According to LAK on r²SCAN geometries, an O atom (bonded to 1 Ga and 2 Zn; 2.95 Å from the defect) at an O vacancy (charge +2; the missing O was bonded to 1 In, 1 Ga and 1 Zn; nearest metals Zn at 2.2 Å, Ga at 3.0 Å, Zn at 3.4 Å, In at 3.4 Å and Zn at 3.4 Å) in low-density non-crystalline InGaZnO₄ (mass density 5.24 g/cm³) (remark: such values missed their lab check; a learned potential made the glass; the structure isn't a minimum in HSE06; includes a lasting rearrangement of the glass) has a C_Q(¹⁷O) of 4.83 MHz.